Simulation summary

Task: estimate the PBE+D3(BJ) result for hexagonal MoWS$_{4}$ [P-6m2] ((0001) biaxial strain, ε = -3%).
Answer: lowest optical-branch frequency at the BZ center (negative for an imaginary mode) 34.81 cm⁻¹ and ε$_{∞}$ (isotropic average) 12.08

Q: What does DFT (PBEsol) give for rhombohedral RbPF$_{6}$ (rubidium hexafluorophosphate) [R-3]?
A: The calculated electronic band gap is 7.26 eV.

Q: What does DFT (PBE) give for trigonal Al$_{2}$GaSb$_{3}$ [P-3m1]?
A: The electronic DOS in a window of about ±0.4 eV centered on the Fermi energy is 0.550 states/eV per atom.

Q: What does rVV10 give for rhombohedral Ge$_{2}$C$_{3}$ [R3m] (under an applied pressure of 2 GPa) (remark: doubtful)?
A: The electronic DOS in a window of about ±0.2 eV centered on the Fermi energy is 0.157 states/eV per atom.